Y3FeIn5 (P-62m) by r²SCAN (remark: not the ground state) → N(E) within ~0.2 eV of E$_F$ 0.664 states/eV per atom, spin polarization near the Fermi level -47.83 %, highest spin magnetic moment among all atomic sites 2.710 Bohr magnetons, orbital moment of the most magnetic element 0.198 Bohr magnetons
La4Ir3Ge (Pmm2), at 3 GPa by PET-OMAD-S (machine-learned potential) (remark: doubtful: it relaxed to a cell whose proportions differ from the given one's by over 8%) → V/N 23 Å³ per atom
Ag$_6$RbCsTe$_4$ (C2/m, #12), -0.8% uniaxial strain along [001] by PBEsol (remark: doubtful: the result may have an error that comes from the set-up or the analysis) → reciprocal of the direction-averaged inverse hole effective mass 0.463 m₀
AuRhTa (I4mm, #107), -3.6% biaxial strain in the (001) plane by r²SCAN → (001) out-of-plane strain 4.370 %
Ta$_2$C$_3$ (Cmcm, #63) by PBEsol → calculated band gap 0.0 eV
Cs2La2TeSe3 (P3m1) by PBE0 → calculated band gap 3.0 eV
C$_{10}$H$_{15}$N$_3$O$_8$ (P1, #1) by r²SCAN+D4 (remark: doubtful) → reciprocal of the direction-averaged inverse hole effective mass 3.148 m₀
GaZn$_2$Sc (Cmcm, #63) by WC → N(E) within ~0.2 eV of E$_F$ 0.340 states/eV per atom
V$_2$NbTiN$_4$ (P4/mmm, #123) by MVS → N(E) within ~0.2 eV of E$_F$ 0.702 states/eV per atom
Al$_2$B$_4$PAs$_5$ (Cm, #8) by PBEsol → calculated band gap 0.4 eV
SnIn$_3$Au$_{12}$ (P4/mmm, #123) by HSE06 → E$_f$ -0.1 eV atom⁻¹
Sn$_4$CuPt$_3$Ba$_2$ (P$\bar{4}$m2, #115) by HSE06 → N(E) within ~0.2 eV of E$_F$ 0.414 states/eV per atom
Nb$_2$BaNa$_2$O$_7$ (I4/mmm, #139) by GW (G₀W₀@HSE06) → calculated band gap 3.4 eV
NbTaO$_5$ (Pm, #6), at 5 GPa by r²SCAN → V/N 14 Å³ per atom
Sc$_3$As$_2$Se (P$\bar{3}$m1, #164), +1.5% uniaxial strain along [11-20] by MVS → calculated band gap 0.0 eV
Zn$_2$Cd$_2$S$_3$Se (P3m1, #156), on the lattice of Mg2Zn2S3Se by PBEsol → softest optical mode frequency at q = 0 (negative if unstable) 27.76 cm-1
Al$_5$Ni$_2$PtCo$_2$ (Amm2, #38) by r²SCAN → magnetic moment 0.2 Bohr magnetons per atom
SnHfSe$_2$Te$_2$ (Cm, #8), on the lattice of HfTiSe2Te2 by rVV10 → incompressibility 47 GPa
BaSbAs (P21/m) by MACE-MPA-0 (machine-learned potential) → shear modulus (VRH average) 13.66 GPa, modulus of elasticity (Hill average) 36.07 GPa, ν$_H$ 0.320, polycrystalline P-wave velocity 3.050 km s⁻¹, speed of sound (shear waves, polycrystal) 1.568 km s⁻¹, Debye temperature Θ$_D$ from the average sound velocity 162.6 K
Pt$_2$Ni$_3$Fe$_4$ (Imm2, #44) by EAM (force field) → softest optical mode frequency at q = 0 (negative if unstable) 92.31 cm-1
Mg3Hg2Se5 (I-4m2), +0.75% biaxial strain in the (001) plane by PBEsol → m$_e$* 0.09 m₀
Ta$_2$NiO$_6$ (P4$_2$/mnm, #136) by r²SCAN → cell parameter a 4.731 Å, lattice parameter c 9.103 Å, ρ 8.421 g cm⁻³, mean NN distance 1.990 Å [measured: a = 4.71, c = 9.12 Å (tetragonal, FeTa2O6 type)]
BiGaTe$_2$ (P$\bar{1}$, #2) by BEEF-vdW → N(E) within ~0.4 eV of E$_F$ 0.343 states/eV per atom
W$_3$Se$_5$Te (Cm, #8) by HSE06+D3(BJ) → calculated band gap 1.5 eV
Mg$_2$SrF$_6$ (C2/m, #12) by SevenNet-0 (machine-learned potential) → incompressibility 59 GPa
NbLa$_3$Sb$_5$ (P6$_3$/mcm, #193) by PBEsol+DMFT → calculated band gap 0.0 eV
Pb$_4$H$_6$Cl$_{10}$Si$_4$ (P$\bar{1}$, #2), -1.2% uniaxial strain along [100] by rVV10 → m$_e$* 0.74 m₀
Co$_4$MoHf$_5$ (P4/mmm, #123) by r²SCAN+rVV10 → N(E) within ~0.2 eV of E$_F$ 0.571 states/eV per atom, spin polarization near the Fermi level 31.53 %, highest spin magnetic moment among all atomic sites 1.410 Bohr magnetons
Al$_3$GaN$_3$As (P3m1, #156) by PBEsol+SOC → N(E) within ~0.2 eV of E$_F$ 0.126 states/eV per atom
Ga$_2$Zn$_3$CdAg$_2$S$_8$ (P1, #1), at 8 GPa by revTPSS → calculated lowest direct bandgap 1.899 eV
Zn$_4$CdSSe$_4$ (I$\bar{4}$m2, #119) by PET-OMat-S (machine-learned potential) → incompressibility 55 GPa
Ni3Sn (Pm-3m), on the lattice of Ni3Fe by r²SCAN → magnetic moment 0.0 Bohr magnetons per atom